{"compound": "Pnma GdAlO3(001) on Pnma GeS(001), fit 2", "method": "r²SCAN+rVV10", "work of separation W_sep [J/m²]": 0.608, "minimum atom–atom distance between film and substrate [angstrom]": 1.88, "interface dipole [eV]": 0.0209}